DFT results

Formula	Symmetry	Case	Functional	Mean distance to the nearest neighbour [Å]	Distance between the film's outermost nuclei [Å]	Shortest distance between two atoms [Å]
cubic Li₂NiIn	#216	(1 1 0) slab, 8.7-Å-thick slab	DFT-r2SCAN	2.565	6.796	2.426
monoclinic MgPbSe₂	#12	(1 0 0) slab, 16.2-Å-thick slab	DFT-HSE06	2.676	14.77	2.525